We ran PBEsol on BeCdHgS₃ (Cm, monoclinic) (remark: without LO-TO splitting) and found that its highest-frequency Γ mode without LO–TO splitting is 546 cm^-1.